Compound	Space group	System	Functional	Remark	Result
LiSr2ReN4 (10-1) surface	P21/m, no. 11	terminated by Li over Sr, from the bulk band edges	r²SCAN	-	electron affinity 0.88 eV
Ba3Si2B6O16 (121) surface	P-1, no. 2	terminated by O over O and SiB2O5	r²SCAN	-	displacement of surface oxygen atoms away from the middle of the slab -0.14 angstrom
CuTi(PO4)2	P21/m	(011) surface, ending in half a plane of O over Cu, half a plane of O and P, from the bulk band edges	HSE06	-	electron affinity 5.88 eV
ZrZn1.5V0.5	Fd-3m	random alloy	r²SCAN	-	⟨dNN(Zn–Zn)⟩ 2.61 angstrom; average nearest-neighbor distance d(Zn–V) 2.64 angstrom; ⟨dNN(V–V)⟩ 2.49 angstrom
WFe4Pt5	P4/mmm, no. 123	neutral Pt vacancy defect, Wyckoff site 2h, x = 0.5, y = 0.5, z = 0.3, platinum-rich growth	r²SCAN	-	unrelaxed defect formation energy 2.48 eV; change in net magnetic moment 0.2 Bohr magnetons
Sr3AlP3	Cmce, no. 64	Al self-interstitial	DD-RSH-CAM	further charges may be stable	(1+/3+) charge transition level above the VBM 1.41 eV; (1+/3+) charge transition level below the CBM 0.60 eV
Fe(SO4)2 (112) surface	C2/m, no. 12	terminated by O over O	r²SCAN+rVV10	-	average surface stress (fxx + fyy)/2 (positive in tension) 0.3 N/m
RuO2	P42/mnm	dilute Ga solute	r²SCAN	it replaces Ru	heat of solution ΔH_sol at the solubility limit 0.67 eV; ΔV -1.0 Å³ per solute atom